DD-PBE0 on HSE06 geometries predicts that an Al–vacancy defect pair (AlHf–VO) in polar orthorhombic HfO2 (space group Pca21) (charge 0, spin 1/2, on the O site with 4 Hf at a mean 2.18 Å, about C1 symmetry, nucleus: Hf with 7 O at 2.06 to 2.25 Å, 3.75 Å from the atom with the most spin) (remark: hardly checked against measurements for such a metal; the electron may be partly the host's own; the orbital term is left out, and may be large; the isotropic part lacks core polarization) has an A_iso(¹⁷⁷Hf) of 14.7 MHz and a dipolar ¹⁷⁷Hf hyperfine coupling constant T (A∥ = a_iso + 2T) of 0.59 MHz.